Calculated properties

* substitutional Cl at the S site in a freestanding 2H-WS2 monolayer under a compressive biaxial strain of 2%: rev-vdW-DF2 (remark: a lower bound, as the guest's own compounds aren't counted; not checked against measurements) neutral defect formation energy (W-rich, Cl from Cl2 gas) 0.30 eV, neutral defect formation energy (S-rich, Cl from Cl2 gas) 1.52 eV